Calculated properties

- Sr6SnS8 (Fm-3m): DFT-PBEsol lowest optical-branch frequency at the BZ center (negative for an imaginary mode) 70.36 1/cm, refractive index difference n_e − n_o 0.000
- Ir3In2Al (P4/mmm), ε_biax = +3.6% in the (001) plane: DFT-HSE06 lowest optical-branch frequency at the BZ center (negative for an imaginary mode) 68.42 1/cm
- CaAgGaAl2 (I4mm): DFT-HSE06 lowest optical-branch frequency at the BZ center (negative for an imaginary mode) 110.2 1/cm
- Zr2Mg3Ge (Pmm2): MACE-MPA-0 (machine-learned potential) lowest optical-branch frequency at the BZ center (negative for an imaginary mode) -86.57 1/cm
- HfZrCu (P4/nmm): MACE-MPA-0 (machine-learned potential) lowest optical-branch frequency at the BZ center (negative for an imaginary mode) 67.82 1/cm
- Ba2MgIn3 (Cm), -0.75% biaxial strain in the (001) plane: DFT-r2SCAN lowest optical-branch frequency at the BZ center (negative for an imaginary mode) 56.53 1/cm
- NiAuAgIn2 (P3m1): MACE-MPA-0 (machine-learned potential) lowest optical-branch frequency at the BZ center (negative for an imaginary mode) 49.53 1/cm
- SbBiTeSe2 (Cm): r2SCAN+D3(BJ) lowest optical-branch frequency at the BZ center (negative for an imaginary mode) 35.23 1/cm
- In4AlAsSb4 (R3m): DFT-PBEsol lowest optical-branch frequency at the BZ center (negative for an imaginary mode) 25.69 1/cm
- InAlSe3 (C2/m), at 6 GPa: HSE06+D3(BJ) lowest optical-branch frequency at the BZ center (negative for an imaginary mode) 41.90 1/cm
- SrOs2O6 (P-31m), +1.5% biaxial strain in the (0001) plane: DFT (LDA) lowest optical-branch frequency at the BZ center (negative for an imaginary mode) 99.83 1/cm
- HgGeS (P3m1): DFT (LDA) (remark: doubtful: it relaxed to a cell whose proportions differ from the given one's by over 8%) lowest optical-branch frequency at the BZ center (negative for an imaginary mode) 28.97 1/cm